compound; case; method; remark; result
c-Si; interstitial Cl atom next to Ge on a lattice site, net charge +1 e; r²SCAN; "such values missed their lab check; one k-point can split like atoms by about 0.3 eV; the frozen core may make Si's shifts 10 to 20% too large"; "initial-state Si 2p core-level binding energy shift relative to the pristine crystal for an atom 4.7 Å from the defect center (higher value of 2 inequivalent site types at that distance) 0.35 eV; Si 2p binding energy shift relative to defect-free bulk in the initial-state approximation (single atom 5.2 Å from the defect centre) 0.38 eV"
4H-SiC; missing C atom next to C-site P, 4H, q = +1, sites: C (4 Si at 1.89 Å) and C (4 Si at 1.88–1.90 Å); r²SCAN; "such values missed their lab check; the frozen core may make Si's shifts 10 to 20% too large"; "Si 2p binding energy shift relative to defect-free bulk in the initial-state approximation (single atom 1.4 Å from the defect centre) 0.47 eV; initial-state ΔE_B(Si 2p), defective minus perfect crystal, for a single atom 2.4 Å from the defect centre (lower signed value of 2 site types there) 0.42 eV; silicon 2p initial-state chemical shift in binding energy, referenced to the perfect lattice and averaged over the 2 atoms in the higher-valued of 2 distinct sets lying 2.4 Å from the centre of the defect 0.58 eV; Si 2p binding energy shift relative to defect-free bulk in the initial-state approximation (single atom 3.1 Å from the defect centre) 0.49 eV; initial-state Si 2p core-level binding-energy shift relative to the perfect crystal, averaged over 2 atoms 3.3 Å from the defect center 0.48 eV"